Computed values

According to r²SCAN, a neutral interstitial H atom in tetragonal Sr$_{8}$ZnBi$_{5}$ (I$\bar{4}$) (28-atom cell) has an electronic DOS in a window of about ±0.4 eV centered on the Fermi energy of 0.306 states/eV per atom.

According to HSE, Hf substituting for Cu in LaCuO3 (R-3c) (1 in 8) (remark: doubtful: the cells may differ in a second way, such as a distortion that only some of them made, so their differences needn't come from the stated change) has an electronic DOS in a window of about ±0.4 eV centered on the Fermi energy of 0.097 states/eV per atom.

At the WC level, tetragonal LiAgSO$_{4}$ (100) (I$\bar{4}$) (5.1 Å film) (remark: doubtful: it includes the strain energy of another functional's geometry) shows a γ$_{surf}$ of 0.41 J m⁻².

At the GGA-PBEsol level, a neutral Zr interstitial in Zr7In (Fm-3m) (32-atom cell) shows an electronic DOS in a window of about ±0.4 eV centered on the Fermi energy of 1.237 states/eV per atom.

According to r2SCAN+SOC, a neutral vacant Ta site (site 2 of 3) in tetragonal Ta$_{3}$Mo$_{3}$C$_{4}$ (P4mm) (40-atom cell, from the pure elements) has an E$_{form}$ of 3.98 eV.

According to r²SCAN, orthorhombic BaIn$_{2}$Ga (010) (Amm2) (7.6 Å film) has an average nearest-neighbor distance ⟨d$_{NN}$⟩ of 3.056 angstrom, a vertical distance between the film's topmost and bottommost nuclei of 5.790 angstrom and a minimum distance between any two atoms of 2.639 angstrom.

According to GGA-PBEsol, a (100) film of TaWMo (about 13 Å thick, with Nb for the outermost Mo) has an electronic DOS in a window of about ±0.2 eV centered on the Fermi energy of 0.741 states/eV per atom.

At the GGA-PBEsol level, orthorhombic ScAuSnS$_{2}$Se (Cmcm) (remark: doubtful: the gap is so narrow that the bands may be crossed or inverted) shows a computed band-gap energy of 0.08 eV.

According to GGA-PBEsol, monoclinic Fe$_{5}$Ga (100) (C2/m) (6.9 Å film) has a WF of 4.22 eV.

According to GGA-PBEsol, a neutral vacant Pb site (site 3 of 4) in monoclinic Pb$_{7}$STe$_{6}$ (C2/m) (42-atom cell, from the pure elements) has an E$_{form}$ of 2.02 eV.

At the GGA-PBEsol level, an As atom occupying a S lattice site in orthorhombic MgCd$_{3}$S$_{2}$Se$_{2}$ (Fmm2) (1 in 8) shows a total magnetic moment per cell of 0.999 μB and a largest single-site spin moment (m$_{max}$) of 0.307 μB.

According to r²SCAN, orthorhombic SrPb$_{2}$F$_{6}$ (Immm) has a volume per atom of 16.9 Å³/atom.

At the r2SCAN+SOC level, a neutral vacant Ni site (site 1 of 3) in hexagonal MoNi$_{7}$ (P$\bar{6}$m2) (24-atom cell, Mo-rich) shows an E$_{form}$ of 1.44 eV.

According to GGA-PBEsol, tetragonal GdTe$_{2}$ (P4/nmm) has a volume per atom of 28.4 Å³/atom.

According to EAM (force field), tetragonal Pt$_{5}$Ni$_{4}$Cu (P4/mmm) (remark: without LO-TO splitting) has a maximum zone-center phonon frequency (no LO-TO splitting) of 245 cm-1.

At the EAM (force field) level, monoclinic Fe$_{5}$Ni$_{7}$ (100) (C2/m) (15.8 Å film) shows a γ$_{surf}$ of 1.73 J m⁻².